Computed values

4.5×10²⁰ cm⁻³ Bi-doped SiC (polytype 3C, F-43m, C-site dopant fraction 0.926%) (periodic neutral impurities, r2SCAN lattice of the undoped host, spin-orbit coupling neglected) was studied in LAK on r²SCAN geometries (remark: not checked against measurements), where its ΔE_CBM (doped minus undoped, host cores aligned) equals -0.080 eV, its CBM spectral weight equals 97 % and its proportion of the CBM wavefunction residing on Bi equals 1.5 %.
Within PBEsol, the band of the Ge-Cl stretch of Cl bonded to Ge (mixed with the motion of the slab's own bonds; 8 modes per cell) on 2×1-reconstructed (100) face of germanium with one chlorine atom chemisorbed on every dimer atom (1.3 nm² surface cell) (remark: not checked against measurements; rough, from few k-points) is found to have an in-plane IR intensity per cell (x + y) of 150 km/mol.